Computed values

amorphous SiO2 with a surface OH concentration of 4.1 per nm², reaction O-H* + SiMe3(NMe2) → O-SiMe2(NMe2)* + CH4 (first ligand exchange), in-plane supercell area 1.45 nm² by RPBE//r2SCAN+rVV10 (remark: r2SCAN+rVV10 missed its lab check on barriers; a higher saddle may lie on the way; a lower path may exist; one patch of a glass that a learned potential made) → surface reaction barrier from the adsorbed reactant, E_act 1.55 eV, energy of the transition state above the separated reactants 1.69 eV, reverse activation energy from the adsorbed products 2.52 eV, overall reaction barrier, maximum energy rise from any state to a subsequent state, including product desorption 1.69 eV
Si(100)-(2×1), with one NH2 and one H on each dimer, and every NH2 on the same side of the row, reaction N-H* + MoO2Cl2 → N-MoO2Cl* + HCl (first ligand exchange), 1.18 nm² cell by rev-vdW-DF2//r2SCAN+rVV10 (remark: r2SCAN+rVV10 missed its lab check on barriers) → surface reaction barrier from the adsorbed reactant, E_act 0.46 eV, energy of the transition state above the separated reactants -0.61 eV, ΔE‡_rev (referenced to an intermediate) 0.37 eV, overall reaction barrier, maximum energy rise from any state to a subsequent state, including product desorption 1.06 eV